| crystal | symmetry | case | functional | remark | result |
|---|---|---|---|---|---|
| C-site vacancy in the interface region of SiO2 on a 4H-SiC(1-100) substrate | - | 0.2 Å into the 4H-SiC from interface 1, at a site bonded to 1 O + 3 Si | r²SCAN | one site in one model; the defect moves or rebonds away from this site; its rebonding leaves an atom further out short of a bond; the same calculation in HSE06 missed its lab check | transition level above valence band of 4H-SiC (+1/0) 1.14 eV |
| Ni2Al3 | P-3m1 | Cu diffusion by exchange with a vacancy, on Ni's site, paired with a vacancy of Ni, rich limits set by the pure elements or spontaneous vacancies, ignoring other compounds | PBEsol on r2SCAN geometries | the same calculation in r2SCAN missed its lab check; diffusion in real samples may be far faster | activation energy of diffusion with equilibrium vacancies (Ni-rich) 4.77 eV; activation energy of diffusion with equilibrium vacancies (Al-rich) 3.22 eV |
| initially bare tetragonal SrTiO3(001), SrO-ended, after adsorbing 5.0 HF per nm² | - | 1.21 nm² cell | r2SCAN+rVV10 | a rebuilt layer, which a real surface needn't reach | number of broken back bonds in the cell 7 |
| ordered Mg0.125Zn0.875Se | F-43m | point defect Pt_Mg, an ordered alloy | HSE | a charge may not be stable | lowest stable charge -2 e |
| MgO | Fm-3m | Al on Mg's site next to interstitial H, charge +1, spin 1/2, about Cs symmetry, nucleus: O with 1 Al at 1.89 Å, 1 H at 1.98 Å and 5 Mg at 2.07 to 2.43 Å, 1.98 Å from the atom with the most spin | PBEsol on HSE06 geometries | this charge is never the stable one | isotropic ¹⁷O hyperfine coupling a -84.6 MHz; axial ¹⁷O hyperfine coupling b (A∥ = a + 2b) -16.5 MHz; quadrupole coupling eQVzz/h of ¹⁷O -1.40 MHz; net spin on the atom (in its Voronoi cell) 0.103 electrons |
| gaseous Zr(NMe2)3(SMe)⁺ | - | doublet, cation of: tris(dimethylamido)(methanethiolato)zirconium | ωB97X-D3(BJ) | - | Hirshfeld charge on the Zr atom 0.64 e; least positive Hirshfeld charge on one dimethylamido ligand 0.00 e; most positive Hirshfeld charge on one dimethylamido ligand 0.40 e; Hirshfeld charge on the methanethiolato ligand -0.05 e; Hirshfeld spin population on the Zr atom -0.01; lowest Hirshfeld spin population on one dimethylamido ligand 0.00 |
| amorphous In-Ga-Zn oxide (In:Ga:Zn = 1:1:4) | - | In atom (neighbours O at 2.02, 2.05, 2.09 and 2.12 Å; nearest metal Zn at 3.06 Å; 2.63 Å from the defect) at an O vacancy (charge +2; the missing O was bonded to 1 In, 1 Ga and 2 Zn; nearest metals Zn at 2.6 Å, In at 2.6 Å, Ga at 2.7 Å, Zn at 2.8 Å and Ga at 3.2 Å) | r2SCAN ΔSCF | not checked against measurements; a learned potential made the glass; without the cell's charged background, about 0.2 eV higher per unit of positive charge | core-level In 3d binding-energy shift (relative to its element's mean in the defect-free film) 0.60 eV |
| the aqueous cleavage of the Si-Si bond of SiHF-Si on an edge of a ten-atom cage cut from silicon and capped with H, as on a (100) face (a cluster model of silicon) by water (helped by NH3) | - | 3 further explicit waters, etchant at 1 mol/L, associative path | ωB97M-V/C-PCM//B3LYP-D4 | this method missed its lab check | Gibbs energy of the reactant complex relative to the separated reactants (25 °C) 26.2 kJ/mol; Gibbs energy of the first transition state relative to the separated reactants (Si-O forms and H transfer, 25 °C) 33.5 kJ/mol; Gibbs energy of the first intermediate relative to the separated reactants (adduct, 25 °C) 17.8 kJ/mol; Gibbs energy of the second intermediate relative to the separated reactants (with the bond broken and a new group on the center, 25 °C) 22.8 kJ/mol; Gibbs energy of the third transition state relative to the separated reactants (H transfer, 25 °C) 29.3 kJ/mol; Gibbs energy of the product complex relative to the separated reactants (25 °C) -56.6 kJ/mol |
| a-In-Ga-Zn-O (In:Ga:Zn = 1:3:2) containing an O_i defect | - | at a site where it rests at charge 0 as a peroxide ion, with O bonded to Ga at 1.94 Å, Ga at 2.12 Å, and O bonded to Zn at 2.02 Å, Ga at 2.16 Å, Zn at 2.19 Å | HSE | a learned potential made the glass; not checked against measurements, and a related check on crystals missed; one site in one model | transition level above valence band (0/-2) 1.06 eV |
| hydroxylated (001) face of anatase-phase TiO2 bearing 4.7 terminal OH groups per square nanometer | - | surface O atom (bonded to Ti, and to Ti of the adsorbate; accepting an H bond from O; level with the adsorbate-free surface's top heavy atom; one of 2 alike) beside the adsorbed product of the step O-H* + O-Ti(C5Me5)(OMe)2* → (O)2Ti(C5Me5)(OMe)* + MeOH (earlier: Ti(C5Me5)(OMe)3 binds at O-H and loses OMe as MeOH), coverage 0.78 per nm² | r2SCAN on r2SCAN+rVV10 geometries | the real surface's full reconstruction is left out; the product may have lower forms | Bader charge of O (ground state) -1.15 e; Bader charge of O (with the core hole, counting its charge) -0.73 e |
| a-SiO2 surface at a coverage of 4.1 OH/nm² | - | gain peak (mostly the O-H stretch of hydrogen-bonded OH bonded to Si) in the infrared difference spectrum (after less before, reacting groups only, field normal to the surface, 20 cm-1 line width) of the step O-H* + (O)2MoCl3* → (O)3MoCl2* + HCl (earlier: MoCl5 binds at O-H and loses Cl as HCl, then the grafted group loses Cl as HCl to another O-H), 1.5 nm² cell | r2SCAN+rVV10 | not checked against measurements; one small patch, and a learned potential made the glass; noisy force constants; the product may have lower forms | infrared intensity gained (per cell, as that of one line of the same height) 8.5 km/mol |
| the gas-phase abstraction Nb(CH3)3Cl2 + Cl → Nb(CH2)(CH3)2Cl2 + HCl | - | - | transition-state theory with Eckart tunneling on PBE0-D3(BJ)//ωB97X-D3(BJ) | not checked against measurements | log10 of the rate constant in cm³ molecule⁻¹ s⁻¹ (100 °C, high-pressure limit) -9.4; log10 of the rate constant in cm³ molecule⁻¹ s⁻¹ (200 °C, high-pressure limit) -9.4; log10 of the rate constant in cm³ molecule⁻¹ s⁻¹ (300 °C, high-pressure limit) -9.4; log10 of the rate constant in cm³ molecule⁻¹ s⁻¹ (400 °C, high-pressure limit) -9.4 |
| zinc-blende Si0.5Ge0.5 | F-43m | point defect Zn_Si, an ordered alloy, charge -1, spin 1/2, about Cs symmetry, nucleus: Zn with 4 Ge at 2.38 to 2.50 Å, part of the defect, 2.5 Å from the atom with the most spin | r2SCAN on HSE06 geometries | probably depends on the cell's size; the isotropic part lacks core polarization | isotropic ⁶⁷Zn hyperfine coupling a -9.07 MHz; axial ⁶⁷Zn hyperfine coupling b (A∥ = a + 2b) 6.57 MHz |
| Sn replacing Zn at the 180° (21-30) DW in wurtzite-phase ZnO | - | an IDB* with a kink every 2½ cells, whose step moves those kinks, charge +2, one defect per 89 Å² of wall | r2SCAN+rVV10 | not checked against measurements; uncorrected for its images' field, which can attract the wall | binding energy to the wall (positive if they attract) 0.303 eV; size of its energy difference between the two domains 0.000 eV |
| breaking of the germanium–germanium bond in GeH(OH)2-GeH3 (a molecular model of germanium) by the OH⁻ anion with the N(CH3)4⁺ cation in water | - | 3 further explicit waters, etchant at 1 mol/L, its parts already together, associative path | ωB97M-V/SMD//B3LYP-D4 | this method missed its lab check | Gibbs energy of the reactant complex relative to the separated reactants (25 °C) 4.3 kJ/mol; Gibbs energy of the first transition state relative to the separated reactants (Ge-O forms and 2 H transfers, 25 °C) 33.4 kJ/mol; Gibbs energy of the first intermediate relative to the separated reactants (adduct, 25 °C) 15.6 kJ/mol; Gibbs energy of the second transition state relative to the separated reactants (Ge-Ge breaks, 25 °C) 52.1 kJ/mol; Gibbs energy of the second intermediate relative to the separated reactants (with the bond broken and a new group on the center, 25 °C) 40.5 kJ/mol; Gibbs energy of the third transition state relative to the separated reactants (H transfer, 25 °C) 65.9 kJ/mol |
| β-Si3N4(10-10) with 4.5 NH2 and 4.5 NH per nm² | - | etch step (*N)3Si(NH2) + HF(g) + NH3(g) → (*N)3SiF + NH3(g) + NH3(g) (HF replacing NH2, with NH3 as the proton's relay), 1.32 nm² cell | RPBE//r2SCAN+rVV10 | not checked against measurements; a proton is already shared or passed in the adsorbed state | co-adsorption energy of both molecules before reaction (negative if bound) -0.66 eV |
| (Ca, Ti)-codoped w-GaN with Ca on 8.33% and Ti on 8.33% of cation sites | - | (0001) film at +2% biaxial strain, one quasi-random Ga40Ca4Ti4N48 cell, uniform polarization reversal through the layered hexagonal structure | LDA | the same calculation in r2SCAN+rVV10 missed its lab check; real films switch at far lower fields | intrinsic coercive field from the path's steepest slope (forward) 28.0 MV/cm; intrinsic coercive field from the path's steepest slope (backward) 26.6 MV/cm |
| MoSSe/MoSSe bilayer whose lower layer has its S side up and upper layer its S side down (Se-Mo-S then S-Mo-Se from the bottom), stacked midway between AbA BcB and AbA CaC | - | under a vertical pressure of 1 GPa, sites lettered from the bottom, anions in capitals | LDA | not checked against measurements | energy (enthalpy) relative to AbA BcB stacking 28.69 meV per unit cell; interlayer spacing between the facing atomic planes 2.873 Å |
| Zr(NMe2)4 adsorbed on Ge(100)-(2×1), with one OH and one H on each dimer, and every OH on the same side of the row | - | coverage 0.78 per nm², intact | ωB97M-V//r2SCAN+rVV10 | not checked against measurements; at best metastable, as a reacted form is lower in r2SCAN+rVV10 | adsorption energy (negative if bound) -1.38 eV |
| C | Fd-3m | point defect Se_C, charge +1, spin 1/2, about Cs symmetry, nucleus: C with 3 C at 1.49 to 1.54 Å and 1 Se at 1.80 Å, 1.8 Å from the atom with the most spin, mean of 2 alike | r2SCAN on HSE06 geometries | in a test radical the isotropic part was over 25% off the all-electron value | isotropic ¹³C hyperfine coupling a 97.9 MHz; axial ¹³C hyperfine coupling b (A∥ = a + 2b) 16.3 MHz |
| initially bare Mo(110), then modified (added N: 4.8 per nm²) | - | recoil ejection of MoN from the surface, kick along the outward normal to the group MoN as a whole with ligands that it shared with its neighbours, which has 10 Mo-Mo, 1 Mo-N and 2 N-Mo bonds to the surface and whose Mo lies 0.94 Å below the highest atom, 0.84 nm² cell at 0 K | r²SCAN | this method missed its lab check on differences between elements' cohesive energies | frozen-atom removal energy (to take neutral MoN far away with every atom frozen) 11.34 eV |
| CH3CHI adsorbed on Ru(0001) precovered with 0.6 cymene per nm² | - | 1.59 nm² cell, cymene: p-cymene | r2SCAN+rVV10//rev-vdW-DF2 | the same calculation in rev-vdW-DF2 missed its lab check on clean surfaces | formation energy (against CH4(g), HI(g) and H2(g)) 2.04 eV |
| bare (111)-oriented silver surface | - | ordered monolayer of the carboxylic acid C11H5F17O2 (R-COOH → RCOO* + ½ H2, R = 1H,1H,2H,2H-perfluorodecyl), 2.78 molecules per nm², 1 per cell | r2SCAN+rVV10 on rev-vdW-DF2 geometries | not checked against measurements | reaction energy per molecule (from the uncoated surface and the gas, negative if favourable) -1.27 eV; work function of the uncoated surface 4.53 eV |
| TS of the protolysis RhCl3(g) + (CH3)2NNH2(g) → Rh(CH3N(CH3)NH)Cl2(g) + HCl(g) | - | singlet path | ωB97X-D3(BJ) | - | Rh-Cl distance (breaking bond) 2.51 Å; Rh-Cl Mayer bond order (breaking bond) 0.45; H-N distance (breaking bond) 1.46 Å; H-N Mayer bond order (breaking bond) 0.21; Rh-N distance (forming bond) 1.97 Å; Rh-N Mayer bond order (forming bond) 1.32 |